Simulation summary

Crystal & Space group & Case & Functional & Remark & Result \\
\hline
adsorbate-free β-Si3N4(0001) & - & C atom (bonded to H, O and 2 C; one of 4 alike) of intact adsorbed Ti(OiPr)4, coverage 0.67 per nm² & r²SCAN ΔSCF on r²SCAN+rVV10 geometries & not checked against measurements; the surface is metastable, as it has a lower form & core-level C 1s binding-energy shift (relative to C bonded to H, O and 2 C in gaseous Ti(OiPr)4) 0.67 eV; initial-state part of the C 1s shift (relative to C bonded to H, O and 2 C in gaseous Ti(OiPr)4) 1.73 eV; final-state (screening) part of the C 1s shift (relative to C bonded to H, O and 2 C in gaseous Ti(OiPr)4) -1.06 eV \\
H_i in low-density a-InGaZnO4 (ρ = 5.53 g/cm³) & - & 168-atom sample no. 3 & HISS + transition-state theory with r²SCAN prefactors & a learned potential made the glass; the activation energy is too high, to judge by measurements & log₁₀(D₀ / cm² s⁻¹) for charge state +1, 100–400 °C -2.7 \\
H interstitial near where HfO2 meets the (0001) face of GaN & - & 0.1 Å into the GaN from interface 2, the N face, (000-1), of GaN against HfO2, bonded to 1 N at charge +1, bonded to 2 Hf at charge -1 & HSE06 & one site in one model; the H stays a proton, with its electrons on the stack's own atoms; this method missed its lab check & Fermi-contact term A_iso for Hf-177, atom of highest spin density, q = 0 137.0 MHz \\
wurtzite AlN with B on 4.17% of the cation sites and La on 4.17% of the cation sites & - & stress-free, one quasi-random Al44B2La2N48 cell, uniform polarization reversal through the layered hexagonal structure & r²SCAN+rVV10 & - & volume per cation site (TS) 20.28 Å^3; ratio of lattice constants c/a at the transition state 1.281; theoretical electronic band gap (at the transition state) 2.97 eV \\
NH4⁺-assisted cleavage by F⁻ of the Si–N bond in a Si(CH3)(NH2)2-NHSiH3 cluster representing SiCN in water & - & 3 further explicit waters, etchant at 1 mol/L, its parts already together, associative path & ωB97M-V/SMD//B3LYP-D4 & this method missed its lab check & electronic energy of the entrance-channel complex relative to the separated-reactant asymptote -45.9 kJ/mol; ΔE‡_el (separated reactants → TS1, Si-F bond formation) -26.8 kJ/mol; first-intermediate (adduct) electronic energy relative to the free reactants -73.8 kJ/mol; relative electronic energy of TS2 (2 H transfers, separated reactants as zero) -14.1 kJ/mol; electronic energy change on forming the second intermediate (an adduct) from the isolated reactants -20.2 kJ/mol; electronic energy of TS3 (H transfer) relative to the separated reactants -7.3 kJ/mol \\
a-InGaO (In:Ga = 3:1) & - & In atom (neighbours O at 2.02, 2.28, 2.31, 2.35 and 2.55 Å; H at 1.72 Å; nearest metal In at 3.27 Å; 1.72 Å from the defect) at an O vacancy holding one H (charge -1; as H on metal; the missing O was bonded to 3 In and 1 Ga; nearest metals Ga at 1.7 Å, In at 1.9 Å, In at 2.4 Å, In at 2.5 Å and In at 3.6 Å) & r²SCAN ΔSCF & not checked against measurements; a learned potential made the glass; it may ionize in a larger cell; metals trap two of the electrons, and in HSE06 such forms are almost never as stable as charge +1; without the cell's charged background, about 0.2 eV higher per unit of positive charge & ΔBE(In 3d) relative to the In mean in the defect-free film 0.00 eV \\
N2 on a fluorinated rutile TiO2(110) slab with 5.2 terminal and 5.2 bridging F per square nanometre & - & coverage 0.87 per nm², intact & r²SCAN+rVV10 & not checked against measurements; depends on the slab's thickness; the surface is metastable, as it has a lower form & adsorption energy E_ads (negative = exothermic) -0.12 eV \\
SiO2(101) (α-cristobalite, 4.9 single silanols/nm²) & - & reaction La-O-H* + Zr(NMe2)4 → La-O-Zr(NMe2)3* + HNMe2 (next cycle's ligand exchange; following O-H* + LaCp3 → O-La(C5H5)2* + CpH and then O-La(C5H5)2* + H2O → O-La(C5H5)(OH)* + CpH and then O-La(C5H5)(OH)* + H2O → O-La(OH)2* + CpH; the grafted La is bonded to two O and two OH of the surface), 1.63 nm² cell & rev-vdW-DF2//r²SCAN+rVV10 & not checked against measurements; includes a rearrangement of the surface; other bonds change too; the starting surface has a lower form & binding energy of the reactant to the surface (negative if bound) -2.43 eV \\
CHCCCH(a) → 2 CHC(a) over Rh(100) & - & - & rev-vdW-DF2 & not checked against measurements & reaction energy at infinite separation of the adsorbed species -0.26 eV \\
HfZrO4 (HZO) & Pc & silicon–hydrogen defect pair (Si_{Hf}–H_{i}), polar orthorhombic phase, Hf and Zr in alternate (001) planes, charge 0, spin 1/2, about C1 symmetry, nucleus: Si with 3 O at 1.64 to 1.66 Å, part of the defect and with the most spin & HSE06 & this charge is never the stable one & N↑ − N↓ in the atom's Voronoi cell 0.393 electrons; s-projected spin magnetization within the atom's PAW sphere 0.118 electrons; PAW-sphere p spin population of the atom 0.159 electrons; integrated d spin density inside the atomic PAW sphere 0.019 electrons \\
bare GaN(10-10) & - & ordered monolayer of the sulfonic acid C6H6O3S (R-SO3H → RSO3* + H*, R = phenyl, H* on a surface anion), 2.43 molecules per nm², 2 per cell & optB88-vdW on rev-vdW-DF2 geometries & not checked against measurements & monolayer formation energy per molecule from the uncoated substrate and the vapor (negative values favorable) -4.26 eV \\
initially adsorbate-free Al(111) slab with H added at an areal density of 29.0 nm⁻² & - & recoil ejection of Al from the surface, kick along the outward normal to the Al atom, which has 6 Al-H and 1 Al-Al bonds to the surface and lies 1.93 Å below the highest atom, 0.83 nm² cell at 0 K & r²SCAN+rVV10 on r²SCAN geometries & the same calculation in r2SCAN missed its lab check on differences between elements' cohesive energies & single-point removal energy of neutral Al with no geometry optimization 7.66 eV \\
Hf(CH2)* → Hf* + CH2* on the Si-terminated HfSi(210) surface (b < c < a setting) & - & - & r²SCAN+rVV10//rev-vdW-DF2 & this method puts whole depositions too far uphill & reaction energy at infinite separation of the adsorbed species 0.49 eV \\
C & Fd-3m & Se on C's site, charge +1, spin 1/2, about Cs symmetry, nucleus: C with 3 C at 1.50 to 1.53 Å and 1 Se at 1.79 Å, 1.79 Å from the atom with the most spin & r²SCAN on HSE06 geometries & in a test radical the isotropic part was over 25% off the all-electron value & isotropic ¹³C hyperfine coupling constant 76.8 MHz; anisotropic ¹³C HFC A_aniso (A∥ = A_iso + 2A_aniso) 12.5 MHz \\
zinc blende GaN with Ca on 25% of the cation sites and Sn on 25% of the cation sites & - & stress-free, one quasi-random Ga24Ca12Sn12N48 cell & r²SCAN+rVV10 & - & ECN(N) 3.5; mean bond length of nitrogen atoms 2.029 angstrom \\
amorphous In-Ga-Zn-O (In:Ga:Zn = 1:2:1) & - & O atom (bonded to 1 In, 1 Ga and 1 Zn at 1.81 to 2.06 Å), defect-free, quenched sample 5 & HSE06 on r²SCAN geometries & such values missed their lab check; a learned potential made the glass & ¹⁷O quadrupole coupling C_Q (eQV_zz/h) 5.51 MHz \\
OH/H-terminated Si0.5Ge0.5(100) (OH on Si and H on Ge in each dimer, alternating sides of the row) & - & etch step (*GeH)(*Si)2Si(OH) + HF(g) + HF(g) → (*Si)2SiF(OH) + *GeH2 + HF(g) (HF breaking the Si-Ge dimer bond, with a second HF as the proton's relay), at the Si that starts bonded to O at 1.66, Si at 2.35, Si at 2.36 and Ge at 2.47 Å, whose 2.47 Å bond breaks, 1.22 nm² cell & r²SCAN+rVV10 & not checked against measurements; one random arrangement of the alloy & co-adsorption energy of the two reactant molecules (negative if bound) -1.46 eV; ΣE(isolated products) − ΣE(isolated reactants) -1.51 eV; energy of reaction for the most favourable site examined, with reactants and products at infinite separation -1.56 eV; energy of the adsorbed products relative to the separated reactants -1.98 eV; desorption energy E_des of the volatile product 0.48 eV \\
gaseous Fe(C6H6)(C4H6) & - & name: (benzene)(butadiene)iron & binary-encounter-Bethe (BEB) theory on G0W0 levels//ωB97X-D3(BJ) & not checked against measurements & total electron ionization (EI) cross-section maximum 30.5 Å²; electron energy at which the ionization cross section peaks 76 eV \\
β-gallia & - & hafnium–oxygen defect pair (Hf_{Ga}–O_{i}), in its lowest form at each charge & DD-r²SCAN & not checked against measurements & min eig(P_ij), elastic dipole tensor, q = -1, E_F − E_VBM = 0 (positive for expansion) 17.7 eV; P_2 (principal elastic dipole components ordered P_1 ≤ P_2 ≤ P_3, positive = expansive), q = -1, E_F = E_VBM 24.1 eV; highest principal component of the elastic dipole tensor, P_max (charge state -1, Fermi level at the valence band maximum, positive for expansion of the host) 25.8 eV \\
Si-rich a-SiN:H with 13 at.% H (Si52N56H16 model) & - & reaction Si-H + NH3 → Si-NH2 + H2 of one molecule with one Si-H bond, at one 1.48 Å bond picked as typical, with the attacked Si bonded to H at 1.48, N at 1.75, N at 1.77 and Si at 2.41 Å, and the leaving H to 1 Si & r²SCAN+rVV10 & barely checked against measurements; the glass is a bond-switching model; probably about 0.2 eV too low, to judge by coupled cluster on molecules & TS energy (relative to the isolated molecule and bare glass) 1.49 eV \\
Cs single atom + 2 V_Se (adjacent, both top layer) in free-standing 1H-WSe2 monolayer & - & where it lands from above & r²SCAN+rVV10 & - & Bader charge of Cs 0.86 e; Hirshfeld atomic spin moment, Cs 0.01 Bohr magnetons; net spin magnetization 1 Bohr magnetons; nearest-neighbour Cs–Se distance 3.67 angstrom; nearest-neighbour Cs–W distance 4.13 angstrom \\
PdSi (palladium monosilicide) & Pnma & unsupported 0.84-nm-thick nanosheet with (100) faces, made, 12 atomic layers, both faces Si-terminated and cut 0.97 Å above the next Pd layer, 300 K, current along [010] & PBEsol + non-self-consistent spin-orbit coupling on rescaled r²SCAN geometries & not checked against measurements & ballistic electrical conductance per unit transverse length 5.13 G₀/nm; area-specific ballistic conductance G_bal/A 0.477 ×10¹⁵ S/m²; ratio of ballistic conductance per cross-sectional area to that of the bulk 0.969; σ/σ_bulk (same constant τ) 0.767 \\
bare monoclinic-phase HfO2 (-111) substrate & - & surface Hf atom (bonded to 6 O, and to Cl of the adsorbate; 1.4 Å below the adsorbate-free surface's top heavy atom; Hf-O 2.10 to 2.19 Å, Hf-adsorbate Cl 2.67 Å) beside the adsorbed product of the step SiCl3* → SiCl2* + Cl* (earlier: Si2Cl6 dissociates at its bond to SiCl3; SiCl3 = trichlorosilyl), coverage 0.76 per nm² & PBEsol ΔSCF on r²SCAN+rVV10 geometries & its lab check passed, but had no case like this; the product may have lower forms; less sure for a transition metal in a compound & Hf 4f7/2 relative binding energy (substrate line set to zero) 0.43 eV \\
reaction Co(cyclo[C(CHCH3)CHCHCHCH])* → Co* + cyclo[C(CHCH3)CHCHCHCH]* on Co/Si-terminated CoSi2(110) & - & - & harmonic transition-state theory on r²SCAN+rVV10//rev-vdW-DF2 & the same calculation in rev-vdW-DF2 missed its lab check on barriers; the surface itself rearranges & log₁₀ of the forward rate constant k_f (s⁻¹) at 200 °C 6.8; log₁₀ of the forward rate constant k_f (s⁻¹) at 300 °C 8.2; log₁₀ of the forward rate constant k_f (s⁻¹) at 400 °C 9.1 \\